DFT results

At the PBEsol level, C8N4H24BrCl [P2_1, #4] shows an electron effective mass of 1.07 m0.